In2NP in P3m1, (11-20) surface, 7.8 Å film by LDA → ionization energy 5.49 eV
lithium nitride hydride(0 0 1) surface in I41/a, 12.3 Å film by rSCAN → calculated band gap 1.17 eV
GeSi3C3Sn in P3m1, neutral v_Si center (site 1 of 3), 32-atom cell, from the pure elements by r2SCAN → formation energy 3.95 eV
Cd2Pb3Se5(0 1 0) surface in C2/m, 12.0 Å film by LDA → ionization energy 4.86 eV
Sn3Ge in P-4m2 by PBEsol → volume 31.9 Å³/atom
MoW3Te8, sheet by PBE → energy of mixing from MoTe2 and WTe2 as such sheets -0.463 meV/atom
TiSiC2 in P63mc, neutral v_C center (next to 3 Si and 1 Ti), 32-atom cell, from the pure elements by PBE → formation energy 2.17 eV
gallium(II) selenide, 2D form by WC → ionization energy 5.81 eV
Al3NPAs(0 1 0) surface in Imm2, 7.4 Å film by r2SCAN → electron affinity 3.79 eV
SnRbCsBr4Cl2 in I-4m2 by PBE → energy of mixing from CsRbSnBr6 and CsRbSnCl6 in the F-43m structure 3.084 meV/atom
InBiS3 in Cm by PBE+D3(BJ) → formation energy -0.48 eV/atom
K4PCl in R-3m by PBEsol (remark: doubtful) → density of states within about 0.4 eV of the Fermi level 0.159 states/eV per atom
GaAl5As6(10-10) surface in P31m, 6.1 Å film by PBE → surface energy 0.68 J/m2
hcp osmium(10-11) surface, 12.5 Å film by revPBE → density of states within about 0.2 eV of the Fermi level 0.850 states/eV per atom
AlAgLi2(1 1 0) surface in F-43m, 4.4 Å film by MACE-MPA-0 (machine-learned potential) → surface energy 0.75 J/m2
HfCoNiSi2 in I-4m2, (100) surface, 7.5 Å film by PBE → surface energy 2.30 J/m2
Zr2Hf2CN3 in R-3m by PBE → density of states within about 0.4 eV of the Fermi level 0.289 states/eV per atom
In3P2As in Imm2 by LDA (remark: doubtful: the gap is so narrow that the bands may be inverted) → mean electron effective mass 0.02 m_e
Ti5HfN6 in C2/m by LDA → formation energy -2.18 eV/atom
CsCl-type AlIr by PBEsol (remark: doubtful) → density of states within about 0.4 eV of the Fermi level 0.259 states/eV per atom
Sn3In in Fm-3m by PET-MAD-S 1.6 (machine-learned potential) → volume 26.6 Å³/atom
zinc-blende indium(III) arsenide in F-43m, Ga_In center, 1 in 16 by PET-OMAD-S+D3(BJ) (machine-learned potential) → substitution energy -0.20 eV
WMo2 in Fmmm, (001) surface, 6.7 Å film by PBEsol → surface energy 3.23 J/m2
SnPbS2(0 1 0) surface in Amm2, 6.1 Å film by r2SCAN → surface energy 0.45 J/m2